Simulation summary

| compound | symmetry | case | theory | remark | K_0 [GPa] |
|---|---|---|---|---|---|
| SrPdBr6 | #148 | - | DFT (LDA) | - | 39 |
| CoPt4 | #139 | - | DFT-PBEsol | - | 273 |
| NbCu2 | #191 | - | DFT-PBEsol | - | 185 |
| Ga4AlP2As3 | Imm2 | - | DFT-PBEsol | - | 76 |
| Ba2TiSnO6 | #123 | - | rigid-ion Morse (force field) | - | 158 |
| La2NiP | #62 | - | SevenNet-0 (machine-learned potential) | - | 56 |
| Sr2ZrAu3Sb4 | P-4m2 | on the lattice of Sr2ZrPd3Sb4 | DFT-PBEsol | - | 101 |
| Zr4RhPdP2 | #6 | - | PET-OMat-S (machine-learned potential) | - | 144 |
| Sc4PSe3 | I4/mmm | - | DFT-PBEsol | - | 92 |
| BiSeBr (bismuth selenobromide) | #186 | - | r2SCAN+D3(BJ) | - | 23 |
| CdAl7 | #225 | - | MACE-MPA-0 (machine-learned potential) | - | 79 |
| MnNi5 | #189 | - | PET-OMat-S (machine-learned potential) | - | 106 |
| MgCdZn4Se6 | #156 | - | DFT-PBEsol | - | 59 |
| Zr6VCrMn8 | #139 | - | DFT-PBEsol | doubtful | 159 |
| Pt5CuP | #123 | - | PET-OMat-S (machine-learned potential) | - | 213 |
| MgSc3Pt2 | P4/mmm | - | DFT (r2SCAN) | - | 92 |
| NdHgPO | #166 | - | MACE-MPA-0 (machine-learned potential) | - | 79 |
| W3Co2Al3 | #189 | - | hybrid DFT (HSE06) | - | 216 |
| Zn6MnO8 | #225 | - | MACE-MPA-0 (machine-learned potential) | - | 161 |
| Ba2SeH2 | I4/mmm | - | DFT-PBEsol | - | 38 |
| CuCd2AlTe4 | I-42m | - | GAM | - | 33 |
| Ba4SbAsBr2 | #119 | - | DFT-PBEsol | - | 27 |
| Hf5Mo2 | #139 | - | SevenNet-l3i5 (machine-learned potential) | - | 123 |
| SrIn | #194 | - | HSE12s | - | 21 |
| La4Au3Ge | #25 | - | PET-OMat-S (machine-learned potential) | - | 60 |
| Hf4AuGeC2 | #187 | - | DFT-PBEsol | - | 170 |
| Mg2PbF6 | #162 | - | hybrid DFT (HSE06) | - | 73 |
| YCo2Mg3 | #191 | - | DFT-PBEsol | - | 72 |
| CuAlSiO4 | I-4 | - | DFT-PBEsol | - | 95 |
| Ba4PTe2Br | #139 | - | DFT (r2SCAN) | - | 30 |
| Lu2ScAlO6 | #12 | - | DFT-PBEsol | - | 183 |
| In4GaP4Bi | #160 | - | SevenNet-0 (machine-learned potential) | - | 50 |